First-principles data

With GGA-PBEsol, we obtain for NbTiMo2 (F-43m, No. 216) an average volume per atom of 15.8 Å3/atom.

With r2SCAN meta-GGA, we obtain for Ga5NAs4 (R3m, No. 160) a lowest Γ-point phonon frequency excluding acoustic modes (imaginary reported as negative) of 46.06 1/cm.

Calculations on MgMnAu3Sn (R3m, No. 160) with N12 (remark: not the ground state) yield a magnetic moment of 0.66 μB/atom.

Calculations on YCo2Ge2 (Fmmm) with HISS yield a calculated bandgap of 0.00 eV.